Simulation summary

Calculations on the band of the scissor of CH2 bonded to two C (mixed with the bend of CH bonded to two C and Ir; C-C stretch of CH bonded to two C and Ir; 5 modes per cell) at the reacting site after the step O-H* + Ir(EtCp)(cod) → O-Ir(cod)* + EtCpH (cod = 1,5-cyclooctadiene) on (101)-oriented alpha-cristobalite SiO2 with 4.9 Q3 Si-OH surface sites per nm² (1.6 nm² surface cell) with rev-vdW-DF2 (remark: not checked against measurements; the product may have lower forms) yield an IR intensity per cell with the field normal to the surface of 6.1 km/mol.
With DFT-PBEsol, we obtain for the band of the skeletal bend at N bonded to two C and Si (mixed with the motion of the slab's own bonds; one mode per cell) at the reacting site after the step HfCp(NMe2)3 → Hf(C5H5)(NMe2)2* + NMe2* on bare Si(100), with buckled dimers (p(2×2)) (1.2 nm² cell) (remark: not checked against measurements; the product may have lower forms) an IR intensity per cell with the field normal to the surface of 0.2 km/mol.